First-principles data

| Crystal | Symmetry | Method | Remark | Computed difference between the minimum direct gap and the fundamental band gap of the freestanding monolayer [eV] | Ionisation energy of a free-standing layer [eV] | ΔE$_{vac}$ across an isolated layer [eV] | Computed band gap shift of the free-standing single layer relative to the bulk [eV] | E$_{exf}$ per unit area [meV Å⁻²] |
|---|---|---|---|---|---|---|---|---|
| monoclinic Tb$_2$OBr$_3$ | C2/m, monoclinic | r2SCAN+rVV10 | 4f levels left out | 0.14 | 4.06 | 0.00 | 0.23 | 15.6 |